Compound	Space group	System	Functional	Result
PtZr2Si2	No. 127	Cu_Pt, 1 in 6	r2SCAN meta-GGA	cell length a 6.401 Å; lattice constant c 4.090 Å; average bond length at the dopant site (4 nearest neighbors) 2.511 Å; per-atom volume change ΔV/V_0 -0.327 %
MoWSe3Te	No. 25	W_Mo⁰ (site 1 of 2), 24-atom cell	r2SCAN+rVV10	mean radial shift ⟨Δr⟩ of the defect's first neighbours (negative if inward) -0.002 Å; maximum host-atom displacement 0.008 Å
Al2Ga5As4Sb3	No. 1	-	revPBE0	theoretical largest E_g near the Fermi energy 0.854 eV; theoretical E_gap (HOMO-LUMO) 0.854 eV
ordered PbSe0.4Te0.6	No. 71	-	HSE06 hybrid DFT	atomic volume 32.5 Å³/atom